Within r²SCAN + T-matrix, N-site F in hexagonal GaN (uncharged defect, fluorine relaxed away from the ideal site, effectively an interstitial with an adjacent vacancy) (remark: not checked against measurements; rough, as an atom is too loosely held to be harmonic) is found to have a lowest resonant phonon-scattering frequency (sharp or broad, from the scattering phase shifts) of 2.0 THz.

Within HSE06 (partly with r²SCAN force constants) + T-matrix, Ni in an interstitial position in zinc-blende BN (net charge: +2, number of unpaired electrons: 2) (remark: not checked against measurements; the defect's scattering is probably a little low; a charged defect's resonance can depend on the cell's size; leaves out scattering by the defect's spin or reorientation) is found to have a lowest resonant phonon-scattering frequency (sharp or broad, from the scattering phase shifts) of 7.1 THz.

Within HSE06 (partly with r²SCAN force constants) + T-matrix, Pd on Si's site in 4H-SiC (space group P63mc) (4H polytype, hexagonal (h) Si site, charge +2) (remark: not checked against measurements; the defect's scattering is probably a little low; a charged defect's resonance can depend on the cell's size; from a small supercell, whose images affect the defect strongly) is found to have a lowest resonant phonon-scattering frequency (sharp or broad, from the scattering phase shifts) of 4.3 THz.

Within r²SCAN + T-matrix, Al-site Re in α-Al2O3 (space group No. 167) (net charge: +1, number of unpaired electrons: 3) (remark: not checked against measurements; the defect's scattering is probably a little low; a charged defect's resonance can depend on the cell's size; leaves out scattering by the defect's spin or reorientation) is found to have a lowest resonant phonon-scattering frequency (sharp or broad, from the scattering phase shifts) of 4.3 THz.